First-principles data

According to rev-vdW-DF2, SiCl* on Rh(100) has a shortest Si-Rh distance (adsorbate Si, surface Rh) of 2.38 Å and an intramolecular Si–Cl bond length of the adsorbed species of 2.06 Å.